Calculated properties

Task: estimate the ωB97M-V/SMD//B3LYP-D4 result for the aqueous cleavage of the Ti-O bond of TiF3-OSi(OH)3 (a cluster model of a silicate of Ti) by F⁻ (3 further explicit waters, etchant at 1 mol/L, a path on which the metal first binds the new group) (remark: this method missed its lab check; the vibrations don't confirm a saddle; includes the metal's uptake of water; the metal may hold too few waters; forms with a further bridge, which can be much lower, were left out).
Answer: free energy of the second transition state (Ti–O bond breaking) relative to the isolated reactants at 25 °C -42.7 kJ/mol

Task: estimate the r²SCAN-D4/SMD//B3LYP-D4 result for the aqueous reaction in which a water molecule cleaves the B-O bond of B(OH)$_2$-OSi(OH)$_3$ (model cluster for borosilicate glass) (6 additional explicit water molecules, pure water, associative mechanism) (remark: this method missed its lab check; in ωB97M-V/SMD it lies below a neighboring minimum, so is no barrier from that side).
Answer: Gibbs free energy of the second transition state (H transfer) relative to the separated reactants at 25 °C 10.4 kJ/mol and fourth transition-state free energy with respect to infinitely separated reactants (boron–oxygen bond cleavage, 25 °C) 31.4 kJ/mol

Q: What does r²SCAN-D4/SMD//B3LYP-D4 give for rupture of the B-O bond in the BSG cluster model B(OH)F-OSi(OH)$_3$ by HF with HCl (aq) (3 additional explicit water molecules, 1 M preassociated etchant, associative pathway) (remark: this method missed its lab check; in ωB97M-V/SMD it lies below a neighboring minimum, so is no barrier from that side)?
A: The Gibbs free energy of the second transition state (H transfer) relative to the separated reactants at 25 °C is -8.8 kJ/mol.

Task: estimate the PBE0-D3(BJ)/SMD//B3LYP-D4 result for the aqueous cleavage of the Si-N bond of Si(SiH3)(NH2)2-NHSiH3 (a cluster model of silicon-rich nitride) by HF with H3O⁺ (3 further explicit waters, etchant at 1 mol/L, its parts already together, associative path) (remark: this method missed its lab check; in ωB97M-V/SMD it lies below a neighboring minimum, so is no barrier from that side).
Answer: G(TS2, 2 H transfers) − G(separated reactants) at 25 °C -40.9 kJ/mol

Task: estimate the LC-ωPBE-D3(BJ)/SMD//B3LYP-D4 result for the aqueous cleavage of the Si-Ge bond of SiH(GeH3)2-GeH3 (a cluster model of SiGe) by OH⁻ with N(CH3)4⁺ (3 further explicit waters, etchant at 1 mol/L, its parts already together, associative path) (remark: this method missed its lab check; no saddle was found, so a constrained structure stands in for it).
Answer: free energy of the second transition state (Si–Ge bond breaking) relative to the isolated reactants at 25 °C 51.6 kJ/mol

Task: estimate the r²SCAN-D4/SMD//B3LYP-D4 result for the H$_3$PO$_4$-assisted Si-Ge hydrolysis step in aqueous etching of SiGe (modeled by the SiH$_2$(OH)-GeH$_3$ cluster) (microsolvated by 3 additional H2O, c(etchant) = 1 mol/L, direct path without an adduct) (remark: this method missed its lab check; in ωB97M-V/SMD it lies below a neighboring minimum, so is no barrier from that side).
Answer: Gibbs free energy of the second transition state (H transfer) relative to the separated reactants at 25 °C 53.0 kJ/mol